DFT results

Compound  Symmetry  System  Functional  Remark  Surface energy [J/m²]
rhombohedral copper chromium disulfide  R3m, #160  (101̄7) facet  r2SCAN  may be polar  0.79
rhombohedral CoMnN₂  R3̄m, #166  (101̄4) facet  r2SCAN  -  0.90
sarcopside-type Ni3(PO4)2  P21/c  (102) surface  r2SCAN+U  -  0.70
cubic TaTc  Pm3̄m, #221  (210) facet  r2SCAN  -  3.50
tetragonal Mn₂RhSn  I4̄m2, #119  (112) facet  r2SCAN  -  1.12
monoclinic Rb₃Hg₄Bi₂  C2/m, #12  (001) facet  PBEsol  -  0.28
orthorhombic CsAsCl₄  Pbcm, #57  (302) facet  r2SCAN  -  0.08
monoclinic Sr₂Mg₃H₁₀  C2/m, #12  (201̄) facet  r2SCAN  -  0.62
hexagonal Ti₄SiN₃  P6₃/mmc, #194  (101̄0) facet  PBEsol  -  1.77
half-Heusler MgNiBi  F4̄3m, #216  (100) facet, nonmagnetic calculation  r2SCAN  -  1.05
palmierite-type barium orthovanadate  -  (011̄5) facet  r2SCAN+rVV10  -  0.80
Ag2CdSnTe3S  Cm  (001) surface  r2SCAN  may be polar  0.60